Computed values

crystal  space group  case  functional  remark  result
AlRu  No. 221  substitutional Fe impurity at the Ru site  optB86b-vdW on r2SCAN geometries  not checked against measurements  solution energy (against bulk Fe and bulk Ru) 0.58 eV
amorphous SiCN:H dielectric whose H atomic fraction is 21% (represented by Si46N32C26H28)  -  reaction Si-N + HF → Si-F + H-N of one molecule with one Si-N bond, search over bonds of this kind, lowest result  PBE0-D3(BJ) on r2SCAN+rVV10 geometries  barely checked against measurements; the glass is a bond-switching model; this glass's gap and easiest reactions may be those of defects; probably about 0.2 eV too low, to judge by coupled cluster on molecules  transition-state energy (relative to the free gas and the empty glass) -0.16 eV
isolated system of one neutral rubidium atom and one neutral iridium atom  -  lowest state found, referenced to the free atoms  scalar-relativistic r2SCAN  not checked against measurements; lacks spin-orbit coupling, which matters here  interaction energy (1.8 Å apart) 3.795 eV; interaction energy (2 Å apart) 0.706 eV; interaction energy (2.2 Å apart) -0.858 eV; interaction energy (2.4 Å apart) -1.560 eV
reaction Al(acac)(CH3)* → Al(acac)* + CH3* on Ni(111)  -  acac: acetylacetonate  RPBE//rev-vdW-DF2  the barrier may be too low, as DFT didn't follow the whole path  activation barrier from the adsorbed reactant 0.95 eV
a-Al2O3 with an OH site density of 7.2 sites/nm²  -  reaction Mo(cht)(CO)3 → Mo(cht)(CO)2* + CO (Mo(cht)(CO)3 = tricarbonyl(cycloheptatriene)molybdenum) at a full inhibitor layer of aniline (bound by aniline + OH* → C6H6N* + H2O; 4.5 per nm²), lateral cell area 1.11 nm², under 10 Pa of gas  transition-state theory on r2SCAN+rVV10  not checked against measurements; a structure isn't fully relaxed; from a constrained structure, not a true saddle; one patch of a glass that a learned potential made; other bonds change too; the slab has a lower form; with estimated vibrations  log10 of the prefactor of the reaction from the adsorbed state in s⁻¹ (250 °C) 11.8; log10 of the rate constant of the reaction from the adsorbed state in s⁻¹ (250 °C) -69.2
planar-constrained hexagonal h-Al0.75Sc0.25N with 4.17% of the cations replaced by Lu  -  zero pressure, one Al34Sc12Lu2N48 SQS  r2SCAN+rVV10  -  effective coordination number of Al 4.5; mean bond length of Al 1.973 Å; effective coordination number of Sc 4.9; mean bond length of Sc 2.108 Å; effective coordination number of Lu 4.9; mean bond length of Lu 2.158 Å
bare Cu(111) vs. a-SiO2 (4.1 OH/nm²)  -  initial uptake of tetrakis(ethylmethylamido)hafnium after the inhibitor 3-hexyne (100 Pa; a full layer wherever it stays), precursor gas at 10 Pa  transition-state theory on r2SCAN+rVV10 (no better than guessing on published processes)  this method missed its lab check on sticking probabilities; first steps on ideal surfaces, not a film's selectivity; one patch of a glass that a learned potential made; the slab has a lower form; this approach missed its lab check on selectivity; uptake on Cu(111) is rough; uptake on SiO2 may be too high  log10 of the uptake rate on Cu(111) over that on SiO2 (250 °C) -14.9; log10 of the uptake rate on Cu(111) over that on SiO2 (350 °C) -13.8
the gas-phase dissociative electron attachment e⁻ + GaF3(SMe2) → GaF2(SMe2) + F⁻  -  -  ωB97M-V//ωB97X-D3(BJ)  not checked against measurements  thermochemical threshold energy at 0 K 2.15 eV